At the HSE06 level, Ag3Al3Ti2 (Pm, No. 6) (remark: doubtful: the cell and its end members may not have kept one structure) shows an energy of mixing ΔE_mix (reference states: TiAg3 and TiAl3, both in space group P63/mmc) of -57.73 meV/atom.
According to LAK, Ag2AlTi (Cmcm, No. 63) (remark: doubtful: it includes the strain energy of another functional's geometry) has an energy of mixing ΔE_mix (reference states: TiAg3 and TiAl3, both in space group P63/mmc) of 26.49 meV/atom.